Simulation summary

tetragonal BLaRh2Zn2 (P4/mmm, #123) was studied in hybrid DFT (HSE06), where its calculated bandgap equals 0.00 eV.
Within DFT (PBEsol), monoclinic AlAuCs2H6 (Cm, #8) is found to have an orientationally averaged effective hole mass (harmonic average) of 1.063 mₑ, a G_VRH of 4.50 GPa, a Hill Young's modulus EH of 11.70 GPa, an isotropic Poisson ratio (VRH) of 0.299 and a longitudinal wave velocity of the polycrystalline aggregate of 1.930 km/s.
NbW (Fd-3m) (-3% uniaxial strain along [001]) was studied in hybrid DFT (HSE06), where its lowest zone-center optical phonon frequency (negative if imaginary) equals 174.4 1/cm.
Ba2RhCu2 (R-3m) was studied in SOGGA, where its average volume per atom equals 29.6 Å^3/atom.